Calculated properties

[HSE06 on r²SCAN geometries] amorphous InGaZnO4 (cooled at 3 K/ps), O atom (bonded to 1 In, 1 Ga and 1 Zn at 1.82 to 2.28 Å), defect-free, quenched sample 8 (remark: such values missed their lab check; a learned potential made the glass; the sign means little, as η is near 1): ¹⁷O NMR quadrupolar coupling parameter C_Q = 3.76 MHz